Computed values

Crystal & Space group & System & Method & Remark & Result \\
\hline
Co-Pt-Rh compound Co$_2$PtRh & Cmmm & - & PET-OMat-S (machine-learned potential) & - & formation energy 0.0 eV atom⁻¹ \\
NaLiTa2Se6 & R3 & - & LDA & - & hole effective mass (harmonic mean over directions) 0.333 m0 \\
ScTlMo$_2$O$_8$ (scandium thallium molybdenum oxide) & P$\bar{3}$m1 & +2.4% uniaxial strain along [0001], other dimensions held & PBEsol & doubtful & conduction-band effective mass 1.33 m0 \\
InGaO$_3$ (indium gallium oxide) & Cm & +2% uniaxial strain along [010] & PBE & - & conduction-band effective mass 0.17 m0 \\